First-principles data

## first-order saddle point on the gas-phase ligand-exchange pathway from HfI₄ + GeH₄ to HfHI₃ + GeH₃I, reaction path with 2S+1 = 1
ωB97X-D3(BJ) results
Hf-I distance (breaking bond): 2.87 Å
Hf-I Mayer bond order (breaking bond): 0.62
Ge-H distance (breaking bond): 1.81 Å
Ge-H Mayer bond order (breaking bond): 0.37
Hf-H distance (forming bond): 1.92 Å
Hf-H Mayer bond order (forming bond): 0.50

## the transition state of the gas-phase protolysis Hf(OH)3I + H2O → Hf(OH)4 + HI, singlet path
ωB97X-D3(BJ) results
Hf-I distance (breaking bond): 3.46 Å
Hf-I Mayer bond order (breaking bond): 0.18
H-O distance (breaking bond): 1.52 Å
H-O Mayer bond order (breaking bond): 0.16
Hf-O distance (forming bond): 2.03 Å
Hf-O Mayer bond order (forming bond): 0.78